According to r2SCAN shifted to the HSE06 gap, stannous tungstate (SnWO₄) (P2/c) has a refractive index for 589 nm light polarised parallel to the b-axis of 2.20, a n(589 nm) at 23° from c of 2.29 and an index of refraction at 17° to the a-axis for a wavelength of 589 nm of 2.47.
According to r2SCAN shifted to the HSE06 gap, KO₆Rb (C2/m) has a c-axis refractive index at 589 nm of 0.32, a refractive index for 589 nm light polarised parallel to the b-axis of 0.82 and a refractive index n at 589 nm for polarisation normal to (100) of 2.99.
According to r2SCAN+rVV10 shifted to the HSE06 gap, K₄Nd₃Se₈Tb (R3̄m) has an ordinary index no at 589 nm (E ⊥ c) of 2.52 and a c-axis refractive index at 589 nm of 2.33.
According to r2SCAN+rVV10 shifted to the HSE06 gap, AsBr₅Na₂ (C2) has a refractive index for 589 nm light polarised parallel to the b-axis of 2.19, an index of refraction at 33° to the a-axis for a wavelength of 589 nm of 2.23 and a n(589 nm) at 10° from c of 2.29.
According to r2SCAN shifted to the HSE06 gap, orthorhombic-I zirconium oxide has a refractive index at 589 nm for light polarized along a of 2.16, a refractive index for 589 nm light polarised parallel to the b-axis of 2.23 and a c-axis refractive index at 589 nm of 2.19. In experiments on ZrO2 (phase not stated), the refractive index is 2.1 (at 633 nm) and the refractive index is 2.15 (visible).
At the r2SCAN shifted to the HSE06 gap level, Er₂Mo₃O₁₀(SeO₃)₂·H₂O (P2₁/m) shows an index of refraction at 4° to the a-axis for a wavelength of 589 nm of 2.07, a refractive index for 589 nm light polarised parallel to the b-axis of 2.17 and a refractive index (589 nm, nearly ⊥ ab plane) of 2.21.
According to r2SCAN+U+rVV10 shifted to the HSE06 gap, VBrCl (P3m1) has an ordinary index no at 589 nm (E ⊥ c) of 1.99 and a c-axis refractive index at 589 nm of 1.91.
According to r2SCAN+rVV10 shifted to the HSE06 gap, Ac₄N₂SeTe₂ (C2/m) has a c-axis refractive index at 589 nm of 2.86, a refractive index n at 589 nm for polarisation normal to (100) of 2.94 and a refractive index for 589 nm light polarised parallel to the b-axis of 3.12.